Q: What does rev-vdW-DF2 give for a 5-atom Rh cluster on bare wurtzite ZnO(10-10) (lowest form found, unreacted with the surface) (remark: the same calculation in r2SCAN+rVV10 missed its lab check; the flat form isn't level)?
A: The binding energy per atom against isolated adatoms (positive if bound) is 1.59 eV, the energy to detach one atom as an isolated adatom is 2.42 eV, the energy per atom relative to the bulk metal is 1.98 eV and the binding energy per atom against free atoms (positive if bound) is 4.13 eV.

Task: estimate the r2SCAN+rVV10 result for a 6-atom Mo cluster on Pt(111) (lowest form found, unreacted with the surface) (remark: this method missed its lab check; rests on an intact structure that is metastable against reacting with the surface; the program warned about an electronic state).
Answer: binding energy per atom against isolated adatoms (positive if bound) 0.51 eV, energy to detach one atom as an isolated adatom 0.75 eV, energy per atom relative to the bulk metal 0.97 eV, binding energy per atom against free atoms (positive if bound) 5.01 eV, energy to split into adsorbed clusters of 4 and 2 atoms 0.81 eV and energy to split into adsorbed clusters of 3 and 3 atoms 0.42 eV

Task: estimate the r2SCAN+rVV10 result for 2-atom iridium cluster on the (111) surface of iridium (lowest form found, unreacted with the surface) (remark: this method missed its lab check).
Answer: binding energy per atom against isolated adatoms (positive if bound) 0.38 eV, energy to detach one atom as an isolated adatom 0.76 eV, energy per atom relative to the bulk metal 1.78 eV and binding energy per atom against free atoms (positive if bound) 5.80 eV

Task: estimate the r2SCAN+rVV10 result for Cu_5 cluster on β-Si3N4(10-10) with 4.5 NH2 and 4.5 NH groups per nm² (lowest form found, unreacted with the surface) (remark: this method missed its lab check; may include a change of the surface itself).
Answer: binding energy per atom against isolated adatoms (positive if bound) 1.30 eV

Q: What does r2SCAN+rVV10 give for a 6-atom iridium nucleus on the clean TiC(100) surface (lowest form found, unreacted with the surface) (remark: this method missed its lab check; a larger cell may hold a lower, longer shape)?
A: The binding energy per atom against isolated adatoms (positive if bound) is 1.20 eV, the energy per atom relative to the bulk metal is 1.31 eV, the binding energy per atom against free atoms (positive if bound) is 6.27 eV, the energy to split into adsorbed clusters of 4 and 2 atoms is 2.36 eV and the energy to split into adsorbed clusters of 3 and 3 atoms is 1.93 eV.

Q: What does r2SCAN+rVV10 give for 2-atom Ti cluster on H-passivated Si(111) with one H per surface Si atom (lowest form found, including any reaction with the surface) (remark: this method missed its lab check; it reacts with the surface, and a lower structure may well be missing)?
A: The binding energy per atom against isolated adatoms (positive if bound) is 1.05 eV, the energy per atom relative to the bulk metal is 1.39 eV and the binding energy per atom against free atoms (positive if bound) is 3.49 eV.

Q: What does r2SCAN+rVV10 give for a 5-atom titanium nucleus on the clean MgO(100) surface (lowest form found, unreacted with the surface) (remark: this method missed its lab check)?
A: The binding energy per atom against isolated adatoms (positive if bound) is 1.42 eV, the energy to detach one atom as an isolated adatom is 1.92 eV, the energy per atom relative to the bulk metal is 1.92 eV, the binding energy per atom against free atoms (positive if bound) is 2.95 eV and the energy to split into adsorbed clusters of 3 and 2 atoms is 3.01 eV.

Q: What does r2SCAN+rVV10 give for Ti_3 cluster supported on a WSe2 monolayer (lowest form found, unreacted with the surface) (remark: this method missed its lab check; rests on an intact structure that is metastable against reacting with the surface)?
A: The binding energy per atom against isolated adatoms (positive if bound) is 1.11 eV, the energy to detach one atom as an isolated adatom is 2.43 eV, the energy per atom relative to the bulk metal is 2.23 eV and the binding energy per atom against free atoms (positive if bound) is 2.65 eV.

Task: estimate the DFT (PBEsol) result for adsorbed Cu cluster of size n = 6 on Ag(111) (lowest form found, unreacted with the surface) (remark: the same calculation in r2SCAN+rVV10 missed its lab check).
Answer: binding energy per atom against isolated adatoms (positive if bound) 0.49 eV, energy to detach one atom as an isolated adatom 0.68 eV, energy per atom relative to the bulk metal 0.84 eV, binding energy per atom against free atoms (positive if bound) 3.24 eV, energy to split into adsorbed clusters of 4 and 2 atoms 1.09 eV and energy to split into adsorbed clusters of 3 and 3 atoms 1.22 eV

Q: What does DFT (PBEsol) give for a supported Ag_6 cluster on bare θ-TaN(0001), Ta-terminated (lowest form found, unreacted with the surface) (remark: the same calculation in r2SCAN+rVV10 missed its lab check)?
A: The binding energy per atom against isolated adatoms (positive if bound) is 0.09 eV, the energy to detach one atom as an isolated adatom is 0.11 eV, the energy per atom relative to the bulk metal is -0.40 eV, the binding energy per atom against free atoms (positive if bound) is 3.49 eV, the energy to split into adsorbed clusters of 4 and 2 atoms is 0.21 eV and the energy to split into adsorbed clusters of 3 and 3 atoms is 0.20 eV.

Task: estimate the rev-vdW-DF2 result for Ir_6 cluster supported on a MoTe2 monolayer (lowest form found, unreacted with the surface) (remark: the same calculation in r2SCAN+rVV10 missed its lab check; rests on an intact structure that is metastable against reacting with the surface).
Answer: binding energy per atom against isolated adatoms (positive if bound) 1.41 eV, energy to detach one atom as an isolated adatom 1.80 eV, energy per atom relative to the bulk metal 2.65 eV, binding energy per atom against free atoms (positive if bound) 5.06 eV, energy to split into adsorbed clusters of 4 and 2 atoms 3.18 eV and energy to split into adsorbed clusters of 3 and 3 atoms 3.33 eV

Q: What does DFT (PBEsol) give for a 2-atom tungsten nucleus on the clean InP(110) surface (lowest form found, including any reaction with the surface) (remark: the same calculation in r2SCAN+rVV10 missed its lab check; an atom lies within the surface; it reacts with the surface, and a lower structure may well be missing)?
A: The binding energy per atom against isolated adatoms (positive if bound) is 0.47 eV, the energy per atom relative to the bulk metal is 2.36 eV and the binding energy per atom against free atoms (positive if bound) is 6.78 eV.

Task: estimate the DFT (PBEsol) result for a 4-atom Mo cluster on hydroxylated monoclinic HfO2(-111), with 2.3 terminal OH and 2.3 bridging OH per nm² (lowest form found, unreacted with the surface) (remark: the same calculation in r2SCAN+rVV10 missed its lab check; rests on an intact structure that is metastable against reacting with the surface; a cluster reacted with the surface in this method).
Answer: binding energy per atom against isolated adatoms (positive if bound) 2.33 eV, energy per atom relative to the bulk metal 2.79 eV, binding energy per atom against free atoms (positive if bound) 4.33 eV and energy to split into adsorbed clusters of 2 and 2 atoms 3.33 eV

Task: estimate the r2SCAN+rVV10 result for the Cu_4 cluster on α-cristobalite SiO2(101) (4.9 Si-H/nm²) (lowest form found, unreacted with the surface) (remark: this method missed its lab check; rests on an intact structure that is metastable against reacting with the surface).
Answer: binding energy per atom against isolated adatoms (positive if bound) 1.76 eV, energy to detach one atom as an isolated adatom 2.85 eV, energy per atom relative to the bulk metal 2.02 eV, binding energy per atom against free atoms (positive if bound) 2.11 eV and energy to split into adsorbed clusters of 2 and 2 atoms 1.76 eV

Q: What does DFT (PBEsol) give for a 6-atom Cu cluster on bare bixbyite In2O3(111) (lowest form found, unreacted with the surface) (remark: the same calculation in r2SCAN+rVV10 missed its lab check)?
A: The binding energy per atom against isolated adatoms (positive if bound) is 0.08 eV, the energy to detach one atom as an isolated adatom is 0.46 eV, the energy per atom relative to the bulk metal is 0.97 eV, the binding energy per atom against free atoms (positive if bound) is 3.11 eV and the energy to split into adsorbed clusters of 3 and 3 atoms is 0.81 eV.

Task: estimate the DFT (PBEsol) result for adsorbed Ir cluster of size n = 4 on Cu(100) (lowest form found, unreacted with the surface) (remark: the same calculation in r2SCAN+rVV10 missed its lab check; a larger cell may hold a lower, longer shape).
Answer: binding energy per atom against isolated adatoms (positive if bound) 1.02 eV, energy per atom relative to the bulk metal 1.61 eV, binding energy per atom against free atoms (positive if bound) 6.77 eV and energy to split into adsorbed clusters of 2 and 2 atoms 2.00 eV